Simulation summary

According to r2SCAN, CaLaZn4 (F-43m) has an E_f of -0.3 eV/atom.
According to r2SCAN, ScCoNiSn intermetallic (#216) has a lightness (L*) of 77, an a* of 4, a b* of 11 and a metric chroma C*_ab of 11.
According to r2SCAN, Zr6Os7Al16 (Fm-3m) has an optical reflectivity R at 450 nm of 46 %, an optical reflectivity R at 550 nm of 53 %, an optical reflectivity R at 633 nm of 54 % and an optical reflectivity R at 650 nm of 54 %.
At the r2SCAN+U+rVV10 level, the copper palladium fluoride Cu₂PdF₈ (#12) shows a net magnetization of 0.0 Bohr magnetons per atom.
According to r2SCAN, the strontium zinc silicide SrZnSi (#12) has an interband ε_2 at 3 eV of 20 and an interband ε_2 at 5 eV of 5.6.
According to r2SCAN+rVV10, C₈H₆F₃N₅O₂ (#2) has an electron effective mass of 6.30 mₑ.
According to r2SCAN, Li16Ta2ON8 (R-3) has an average QTAIM charge of Li of 0.86 e, an average QTAIM charge of Ta of 2.27 e, an average QTAIM charge of O of -1.75 e and an average QTAIM charge of N of -2.07 e.
At the r2SCAN level, BaRhBN (P4/nmm) shows an electronic density of states at the Fermi level N(E_F) of 0.52 per eV per atom.
According to r2SCAN+U, Cu2NiAsO6 (C2/c) has a T_N of 36 K, a T_ord (mean field) of 187 K and a Curie-Weiss temperature θ_CW of -174 K.
At the r2SCAN level, the rubidium potassium plutonium fluoride RbK₂PuF₆ (#14) shows an energy above hull (E_hull) of 43 meV per atom, a cohesive energy per atom of 4.50 eV/atom, a crystallographic density D_x of 4.23 g/cm3 and a formation energy per atom including spin-orbit coupling of -3.390 eV/atom.
According to r2SCAN+U+rVV10, chromium oxybromide (#59) has an energy above hull (E_hull) of 59 meV per atom and a crystallographic density D_x of 4.71 g/cm3.
According to r2SCAN, Ti2VPt (P42/mmc) has a bulk resistivity times mean free path along the axis where the product is largest of 21.5 ×10⁻¹⁶ Ω m².
According to r2SCAN, ZnNdB₅O₁₀ (#14) has a hole effective mass along b of 5.7 mₑ, a hole effective mass at 5° from the normal to the bc plane of 12 mₑ and a hole effective mass at 5° from the c axis of 23 mₑ.
At the r2SCAN level, Ag3Sc3SnSe8 (R-3m) shows a bulk modulus B of 58 GPa.
According to r2SCAN, Ta₃Nb₄Au₂ intermetallic (#12) has an E_f of 0.0 eV/atom.
According to r2SCAN+rVV10, CuI (P3m1) has a hole eff. mass (ab plane) of 1.9 mₑ and an effective mass of holes in the c direction of 4.3 mₑ. In experiments on CuI (F-43m), the hole mass is 1.4 m_e (from emission band temperature shift, exciton-electron collision emission). In experiments on CuI (γ, F-43m), the hole mass is 1.4 m_e.